Computed values

At the DFT (PBEsol) level, LaCu$_2$BiO$_2$S$_2$ (Cmm2, No. 35) shows a formation energy from the elements of -1.4 eV atom⁻¹.
According to r2SCAN+D3(BJ), C$_{10}$H$_{10}$Au$_2$Cl$_2$N$_2$O$_2$ (P$\bar{1}$, No. 2) has a formation energy from the elements of -0.2 eV atom⁻¹.